Calculated properties

| Crystal | Space group | Method | Result |
|---|---|---|---|
| orthorhombic Ba4RhSbO8 | Cmmm, orthorhombic | r2SCAN | u_rms(Sb) along a at 298 K 0.054 Å; rms displacement u_rms of Sb along [010] at T = 298 K 0.061 Å; u_rms of Sb along c at 298 K 0.054 Å; u_rms(O) along a at 298 K 0.092 Å; rms displacement u_rms of O along [010] at T = 298 K 0.096 Å; u_rms of O along c at 298 K 0.092 Å |
| InCr2VO6 | R3 | r2SCAN+U | u_rms of In along c at 298 K 0.066 Å; root mean square atomic displacement (In, ⊥ c, 298 K) 0.060 Å; u_rms of Cr along c at 298 K 0.057 Å; root mean square atomic displacement (Cr, ⊥ c, 298 K) 0.054 Å; u_rms of V along c at 298 K 0.059 Å; root mean square atomic displacement (V, ⊥ c, 298 K) 0.058 Å |
| MgPdPt2O6 | Cmmm | r2SCAN | u_rms(Mg) along a at 298 K 0.114 Å; rms displacement u_rms of Mg along [010] at T = 298 K 0.084 Å; u_rms of Mg along c at 298 K 0.071 Å; u_rms(Pd) along a at 298 K 0.052 Å; rms displacement u_rms of Pd along [010] at T = 298 K 0.052 Å; u_rms of Pd along c at 298 K 0.062 Å |
| rhombohedral RbSmTe2 | R-3m, rhombohedral | r2SCAN+rVV10 | u_rms of Rb along c at 298 K 0.128 Å; root mean square atomic displacement (Rb, ⊥ c, 298 K) 0.146 Å; u_rms of Sm along c at 298 K 0.117 Å; root mean square atomic displacement (Sm, ⊥ c, 298 K) 0.103 Å; u_rms of Te along c at 298 K 0.109 Å; root mean square atomic displacement (Te, ⊥ c, 298 K) 0.109 Å |
| monoclinic sodium manganese silicate (Na2MnSiO4) | Pc, monoclinic | r2SCAN+U | u_rms(Si) along a at 298 K 0.082 Å; rms displacement u_rms of Si along [010] at T = 298 K 0.079 Å; u_rms of Si along c at 298 K 0.081 Å; u_rms(O) along a at 298 K 0.112 Å; rms displacement u_rms of O along [010] at T = 298 K 0.107 Å; u_rms of O along c at 298 K 0.106 Å |
| tetragonal CsNa3Li12Ge4O16 | I4/m, tetragonal | r2SCAN | u_rms of Cs along c at 298 K 0.098 Å; root mean square atomic displacement (Cs, ⊥ c, 298 K) 0.100 Å; u_rms of Na along c at 298 K 0.149 Å; root mean square atomic displacement (Na, ⊥ c, 298 K) 0.156 Å; u_rms of Li along c at 298 K 0.106 Å; root mean square atomic displacement (Li, ⊥ c, 298 K) 0.117 Å |
| monoclinic BaAl2SnS6 | C2/c, monoclinic | r2SCAN+rVV10 | u_rms(Ba) along a at 298 K 0.132 Å; rms displacement u_rms of Ba along [010] at T = 298 K 0.097 Å; u_rms of Ba along c at 298 K 0.101 Å; u_rms(Al) along a at 298 K 0.090 Å; rms displacement u_rms of Al along [010] at T = 298 K 0.107 Å; u_rms of Al along c at 298 K 0.096 Å |
| FeScIrO6 | P-31c | r2SCAN+U | u_rms of O along c at 298 K 0.075 Å; root mean square atomic displacement (O, ⊥ c, 298 K) 0.071 Å |
| NaCu3F7 | C2/c | r2SCAN | u_rms(Na) along a at 298 K 0.128 Å; rms displacement u_rms of Na along [010] at T = 298 K 0.171 Å; u_rms of Na along c at 298 K 0.121 Å; u_rms(Cu) along a at 298 K 0.091 Å; rms displacement u_rms of Cu along [010] at T = 298 K 0.099 Å; u_rms of Cu along c at 298 K 0.085 Å |
| trigonal Ba3CrNb2O9 | P-3m1, trigonal | r2SCAN+U | u_rms of Ba along c at 298 K 0.072 Å; root mean square atomic displacement (Ba, ⊥ c, 298 K) 0.072 Å; u_rms of Cr along c at 298 K 0.056 Å; root mean square atomic displacement (Cr, ⊥ c, 298 K) 0.055 Å; u_rms of Nb along c at 298 K 0.052 Å; root mean square atomic displacement (Nb, ⊥ c, 298 K) 0.053 Å |
| NiC2O4 | P21/c | r2SCAN+U | u_rms(O) along a at 298 K 0.070 Å; rms displacement u_rms of O along [010] at T = 298 K 0.094 Å; u_rms of O along c at 298 K 0.095 Å |
| orthorhombic RbLi(NH2)2 | Pnma, orthorhombic | r2SCAN+rVV10 | u_rms(Rb) along a at 298 K 0.140 Å; rms displacement u_rms of Rb along [010] at T = 298 K 0.132 Å; u_rms of Rb along c at 298 K 0.160 Å; u_rms(Li) along a at 298 K 0.138 Å; rms displacement u_rms of Li along [010] at T = 298 K 0.129 Å; u_rms of Li along c at 298 K 0.129 Å |
| liberite (lithium beryllium silicate) | - | r2SCAN | u_rms(Si) along a at 298 K 0.059 Å; rms displacement u_rms of Si along [010] at T = 298 K 0.058 Å; u_rms of Si along c at 298 K 0.059 Å; u_rms(O) along a at 298 K 0.072 Å; rms displacement u_rms of O along [010] at T = 298 K 0.072 Å; u_rms of O along c at 298 K 0.071 Å |
| monoclinic Sc2O2(SeO3) | P2_1/c, monoclinic | r2SCAN | u_rms(Sc) along a at 298 K 0.075 Å; rms displacement u_rms of Sc along [010] at T = 298 K 0.068 Å; u_rms of Sc along c at 298 K 0.067 Å; u_rms(Se) along a at 298 K 0.071 Å; rms displacement u_rms of Se along [010] at T = 298 K 0.090 Å; u_rms of Se along c at 298 K 0.076 Å |
| CrBe2 | P63/mmc | r2SCAN | u_rms of Cr along c at 298 K 0.055 Å; root mean square atomic displacement (Cr, ⊥ c, 298 K) 0.056 Å; u_rms of Be along c at 298 K 0.070 Å; root mean square atomic displacement (Be, ⊥ c, 298 K) 0.069 Å |
| orthorhombic CsBeCrSe3 | Cmcm, orthorhombic | r2SCAN+rVV10 | u_rms(Cs) along a at 298 K 0.117 Å; rms displacement u_rms of Cs along [010] at T = 298 K 0.123 Å; u_rms of Cs along c at 298 K 0.160 Å; u_rms(Be) along a at 298 K 0.105 Å; rms displacement u_rms of Be along [010] at T = 298 K 0.114 Å; u_rms of Be along c at 298 K 0.100 Å |
| orthorhombic BaSrMgS3 | Pnma, orthorhombic | r2SCAN+rVV10 | u_rms(Ba) along a at 298 K 0.096 Å; rms displacement u_rms of Ba along [010] at T = 298 K 0.096 Å; u_rms of Ba along c at 298 K 0.098 Å; u_rms(Sr) along a at 298 K 0.100 Å; rms displacement u_rms of Sr along [010] at T = 298 K 0.093 Å; u_rms of Sr along c at 298 K 0.105 Å |
| orthorhombic LaNiSi2 | Cmcm, orthorhombic | r2SCAN | u_rms(La) along a at 298 K 0.067 Å; rms displacement u_rms of La along [010] at T = 298 K 0.069 Å; u_rms of La along c at 298 K 0.066 Å; u_rms(Ni) along a at 298 K 0.079 Å; rms displacement u_rms of Ni along [010] at T = 298 K 0.073 Å; u_rms of Ni along c at 298 K 0.073 Å |
| tetragonal LaIn(AsO4)2 | I-4, tetragonal | r2SCAN | u_rms of O along c at 298 K 0.103 Å; root mean square atomic displacement (O, ⊥ c, 298 K) 0.090 Å |
| defect chalcopyrite manganese thiogallate | - | r2SCAN | u_rms of Mn along c at 298 K 0.124 Å; root mean square atomic displacement (Mn, ⊥ c, 298 K) 0.106 Å; u_rms of Ga along c at 298 K 0.098 Å; root mean square atomic displacement (Ga, ⊥ c, 298 K) 0.102 Å; u_rms of S along c at 298 K 0.106 Å; root mean square atomic displacement (S, ⊥ c, 298 K) 0.103 Å |
| CsInP2O7 | P21/c | r2SCAN | u_rms(Cs) along a at 298 K 0.129 Å; rms displacement u_rms of Cs along [010] at T = 298 K 0.146 Å; u_rms of Cs along c at 298 K 0.127 Å; u_rms(In) along a at 298 K 0.076 Å; rms displacement u_rms of In along [010] at T = 298 K 0.070 Å; u_rms of In along c at 298 K 0.079 Å |
| hexagonal molybdenum mononitride (MoN) | P6_3/mmc, hexagonal | r2SCAN | u_rms of Mo along c at 298 K 0.045 Å; root mean square atomic displacement (Mo, ⊥ c, 298 K) 0.050 Å; u_rms of N along c at 298 K 0.060 Å; root mean square atomic displacement (N, ⊥ c, 298 K) 0.058 Å |
| rhombohedral NiCr3(SO4)6 | R3, rhombohedral | r2SCAN+U | u_rms of O along c at 298 K 0.117 Å; root mean square atomic displacement (O, ⊥ c, 298 K) 0.107 Å |
| monoclinic Na2PdO3 | C2/m, monoclinic | r2SCAN | u_rms(Na) along a at 298 K 0.096 Å; rms displacement u_rms of Na along [010] at T = 298 K 0.092 Å; u_rms of Na along c at 298 K 0.095 Å; u_rms(Pd) along a at 298 K 0.055 Å; rms displacement u_rms of Pd along [010] at T = 298 K 0.054 Å; u_rms of Pd along c at 298 K 0.059 Å |